Formula; Symmetry; System; Functional; Remark; Formation energy [eV per atom]
S2Sb4SeTe3; #8; freestanding sheet, thickness 1 layer; rVV10; -; -0.11
As3Ba3In2P; #8; -; DFT (r2SCAN); -; -1.02
Sc5SiSeS4; C2/m; -; DFT (r2SCAN); -; -1.92
Ba6In4O10SeTe; #139; -; DFT (r2SCAN); -; -2.34
MoSi2W; #99; -; hybrid DFT (HSE06); doubtful: it includes the strain energy of another functional's geometry; -0.34
Co3Cu5; #10; -; DFT (r2SCAN); doubtful: it includes the strain energy of another functional's geometry; 0.13
CoNiCu; P4/nmm; -; PET-OMat-S (machine-learned potential); -; 0.01
MgCdZnS3; Cm; -; SevenNet-0 (machine-learned potential); -; -0.95
IrTa; #51; -; r2SCAN+SOC; doubtful: it includes the strain energy of another functional's geometry; -0.64
Ba3PbMg2F12; Amm2; -; SevenNet-0 (machine-learned potential); -; -3.49
MgNi2Pd2Pt4; #44; -; MACE-MPA-0 (machine-learned potential); -; -0.22
Au2Bi3; #194; -; hybrid DFT (HSE06); doubtful: it includes the strain energy of another functional's geometry; -0.01
Np4OS3; #221; -; DFT-PBEsol; -; -1.34
HfPd6Ti2Zr3; #65; -; DFT-PBEsol; -; -0.59
Au2Sn3; #194; -; hybrid DFT (HSE06); doubtful: it includes the strain energy of another functional's geometry; -0.10
At3La; #63; freestanding sheet, thickness 1 layer; r2SCAN+D3(BJ); -; -1.72
Ba3Nb4O15Sr2; #156; -; DFT (r2SCAN); -; -3.25
Na3LiTi4Ir4Sn4; P-43m; -; DFT-PBEsol; -; -0.42
InSe3; #1; -; PET-OMat-S+D3(BJ) (machine-learned potential); -; -0.25
AlCa2CuZn2; #63; -; OFR2; doubtful: it includes the strain energy of another functional's geometry; -0.27
SbScSe3; #160; -; rev-vdW-DF2; -; -0.98
IrSbZr; #111; -; hybrid DFT (HSE06); -; -0.88
Cd2HgS2Te; #119; -; DFT-PBEsol; -; -0.38
WMoC; P-3m1; -; DFT (r2SCAN); -; -0.05